First-principles data

When tetragonal ZrO2 (P42/nmc) whose cation sites are 6.25% Y and 3.12% Ce and whose O sites are 1.56% vacant for charge compensation (relaxed lattice parameters and positions (zero stress), one Zr29Y2CeO63 SQS, no configurational averaging) is calculated with r²SCAN+rVV10, the ECN(Y) is 7.8, the mean bond length at Y sites is 2.316 angstrom, the ECN(Zr) is 6.7, the mean bond length at Zr sites is 2.157 angstrom, the ECN(Ce) is 7.8 and the mean bond length at Ce sites is 2.317 angstrom.
We ran r²SCAN+rVV10 on monoclinic (P21/c) ZrO2 with Y on 12.5% of the cation sites and compensating vacancies on 3.12% of the O sites, with the dopants filling adjacent cation planes in turn, normal to the polar phase's c axis (stress-free, Zr28Y4O62 cell) and found that its ECN(Y) is 6.4, its mean bond length at Y sites is 2.251 angstrom, its ECN(Zr) is 6.5, its mean bond length at Zr sites is 2.138 angstrom, its ECN(O) is 3.4 and its mean bond length at O sites is 2.148 angstrom.